Computed values

At the transition-state theory on optB88-vdW//r²SCAN+rVV10 level, the reaction O-[C6H11]* + Ru(EtCp)2 → O-Ru(EtCp)* + [C6H11]EtCp (Ru(EtCp)2 = bis(ethylcyclopentadienyl)ruthenium) at a full inhibitor layer of 3-hexyne (bound by hexyne + H* → C6H11*; 3.1 per nm²) on TiN(111), with a full layer of O in the places of the next N, and H on one O in three (1.62 nm² cell, gas at 10 Pa) (remark: not checked against measurements; from a constrained structure, not a true saddle; other bonds change too; the final products' energy is unknown; with estimated vibrations) shows a log₁₀ of the net reaction rate per surface site (s⁻¹) at 150 °C, side reactions ignored of -74.1, a log₁₀ of the net reaction rate per surface site (s⁻¹) at 250 °C, side reactions ignored of -60.1 and a log₁₀ of the net reaction rate per surface site (s⁻¹) at 350 °C, side reactions ignored of -50.6.
At the transition-state theory on ωB97M-V//r²SCAN+rVV10 level, the reaction Hf(NMe2)4 → HfC8H24N4(H)* (in which the surface's O-H bond parts, with what it took from the surface in brackets; Hf(NMe2)4 = tetrakis(dimethylamido)hafnium) at a full inhibitor layer of (dimethylamino)dimethyl(3,3,3-trifluoropropyl)silane (bound by SiMe2(C2H4CF3)(NMe2) + H* → SiC5H10F3* + C2H7N; 1.7 per nm²) on amorphous HfO$_2$ with 6.7×10¹⁴ OH/cm² (1.19 nm² cell, gas at 10 Pa) (remark: not checked against measurements; a product has no bond to the surface, and might desorb; one patch of a glass that a learned potential made; the product can fall back, so it assumes a further step that takes 1 s; with estimated vibrations) shows a log₁₀ of the net reaction rate per surface site (s⁻¹) at 150 °C, side reactions ignored of -18.8, a log₁₀ of the net reaction rate per surface site (s⁻¹) at 250 °C, side reactions ignored of -19.2 and a log₁₀ of the net reaction rate per surface site (s⁻¹) at 350 °C, side reactions ignored of -19.4.
According to transition-state theory on optB88-vdW//r²SCAN+rVV10, the reaction [C9H16N2]* + Ru(tmm)(CO)3 → [C9H16N2]Ru(tmm)(CO)2* + CO (Ru(tmm)(CO)3 = tricarbonyl(trimethylenemethane)ruthenium) at a full inhibitor layer of 1,3-diisopropylimidazol-2-ylidene (bound by IiPr → IiPr*; 1.3 per nm²) on clean (111) facet of Cu (1.48 nm² cell, gas at 10 Pa) (remark: not checked against measurements; from a constrained structure, not a true saddle; the final products' energy is unknown; with estimated vibrations) has a log₁₀ of the net reaction rate per surface site (s⁻¹) at 150 °C, side reactions ignored of -39.0, a log₁₀ of the net reaction rate per surface site (s⁻¹) at 250 °C, side reactions ignored of -31.8 and a log₁₀ of the net reaction rate per surface site (s⁻¹) at 350 °C, side reactions ignored of -26.8.
According to transition-state theory on HSE06-D3(BJ)//r²SCAN+rVV10, the reaction O-H* + NiCp2 → O-Ni(C5H5)* + CpH (NiCp2 = bis(cyclopentadienyl)nickel) on methylated amorphous SiO2 (a model of SiOCH), with 2.8 Si-CH3 and 1.4 OH per nm² (1.45 nm² cell, gas at 10 Pa) (remark: r2SCAN+rVV10 missed its lab check on sticking probabilities; one patch of a glass that a learned potential made; the slab may have a lower form) has a log₁₀ of the net reaction rate per surface site (s⁻¹) at 150 °C, side reactions ignored of -2.3, a log₁₀ of the net reaction rate per surface site (s⁻¹) at 250 °C, side reactions ignored of -1.9, a log₁₀ of the net reaction rate per surface site (s⁻¹) at 350 °C, side reactions ignored of -1.7 and a log₁₀ of the net reaction rate per surface site (s⁻¹) at 450 °C, side reactions ignored of -1.5.
At the transition-state theory on r²SCAN+rVV10 level, the reaction CoCp2 → Co(C5H5)* + C5H5* (CoCp2 = bis(cyclopentadienyl)cobalt) at a full inhibitor layer of butanethiol (bound by BuSH → C4H9S* + ½ H2; 5.7 per nm²) on bare Ru(0001) (1.57 nm² cell, gas at 10 Pa) (remark: not checked against measurements; from a constrained structure, not a true saddle; the final products' energy is unknown; the inhibitors move aside, over an unknown barrier; with estimated vibrations) shows a log₁₀ of the net reaction rate per surface site (s⁻¹) at 150 °C, side reactions ignored of -51.1, a log₁₀ of the net reaction rate per surface site (s⁻¹) at 250 °C, side reactions ignored of -41.6 and a log₁₀ of the net reaction rate per surface site (s⁻¹) at 350 °C, side reactions ignored of -35.1.
At the transition-state theory on r²SCAN+rVV10 level, the reaction MoCp2H2 → MoH(C5H5)2* + H* (MoCp2H2 = bis(cyclopentadienyl)dihydridomolybdenum) at a full inhibitor layer of butanethiol (bound by BuSH → C4H9S* + ½ H2; 6.1 per nm²), less one molecule per cell, on bare W(110) (1.48 nm² cell, gas at 10 Pa) (remark: not checked against measurements; assumes that the H is carried off; from a constrained structure, not a true saddle; other bonds change too; the inhibitors move aside, over an unknown barrier; the reference layer relaxed to a lower form; the top may be a constrained point on the way into the layer; with estimated vibrations) shows a log₁₀ of the net reaction rate per surface site (s⁻¹) at 150 °C, side reactions ignored of -17.8, a log₁₀ of the net reaction rate per surface site (s⁻¹) at 250 °C, side reactions ignored of -14.6 and a log₁₀ of the net reaction rate per surface site (s⁻¹) at 350 °C, side reactions ignored of -12.4.